First-principles data

1. LaYAl2 in Fm-3m, Zn substituting for Al, 1 in 16: DFT-PBEsol D(E) averaged from about 0.4 eV below to about 0.4 eV above EF 0.509 states/eV per atom
2. Ta4Pd in P-1, #2: rev-vdW-DF2 D(E) averaged from about 0.4 eV below to about 0.4 eV above EF 0.859 states/eV per atom
3. TaW3S4Se4 in Pmm2, #25, neutral Se vacancy (next to 3 W), 24 atoms/cell: GFN1-xTB (tight binding) D(E) averaged from about 0.4 eV below to about 0.4 eV above EF 0.368 states/eV per atom
4. CaMg11Pd in P-1, neutral Mg vacancy (next to 2 Ca, 9 Mg and 1 Pd), 26-atom cell: DFT-HSE06 D(E) averaged from about 0.4 eV below to about 0.4 eV above EF 0.425 states/eV per atom
5. L10 VIr, Nb substitutional on Ir, 1 in every 16 substituted: r2SCAN+rVV10 D(E) averaged from about 0.4 eV below to about 0.4 eV above EF 0.863 states/eV per atom
6. MgZr3N in Cmcm, #63: DFT-r2SCAN D(E) averaged from about 0.4 eV below to about 0.4 eV above EF 0.603 states/eV per atom
7. BaAu8Cu4 in C2/m, In substituting for Au (14-fold site), 1 in 16: AM05 D(E) averaged from about 0.4 eV below to about 0.4 eV above EF 0.280 states/eV per atom
8. Mg5RhCu4 in P4/mmm, #123, Al substitutional on Mg (site 2 of 3), 1 in every 20 substituted: r2SCAN+rVV10 D(E) averaged from about 0.4 eV below to about 0.4 eV above EF 0.301 states/eV per atom
9. V2CrMn in P4/mmm, #123, Mo substitutional on Mn, 1 in every 8 substituted: DFT-r2SCAN D(E) averaged from about 0.4 eV below to about 0.4 eV above EF 0.650 states/eV per atom
10. Au5Sn in R32, Mn substituting for Au (next to 9 Au and 3 Sn), 1 in 20: HSE12 (remark: doubtful) D(E) averaged from about 0.4 eV below to about 0.4 eV above EF 0.192 states/eV per atom, total spin moment ms of the cell 5.001 μ_B
11. SrMg2Rh in R3m, #160: DFT-r2SCAN D(E) averaged from about 0.4 eV below to about 0.4 eV above EF 0.469 states/eV per atom
12. Y6Si2SbTe3 in P-1, #2, neutral Si vacancy, 36 atoms/cell: BEEF-vdW D(E) averaged from about 0.4 eV below to about 0.4 eV above EF 0.342 states/eV per atom